Calculated properties

We ran PBEsol on TiTaAgAl in Pmmm, No. 47 (remark: doubtful: it relaxed to a cell whose proportions differ from the given one's by over 8%) and found that its νH is 0.369, its isotropic aggregate VP is 4.677 km s⁻¹, its vt (polycrystal) is 2.128 km s⁻¹ and its Debye characteristic temperature from elastic data is 282.1 K.

When Cd6HfO8 in Fm-3m is calculated with PBEsol, the νH is 0.344, the isotropic aggregate VP is 4.805 km s⁻¹, the vt (polycrystal) is 2.342 km s⁻¹ and the Debye characteristic temperature from elastic data is 327.8 K.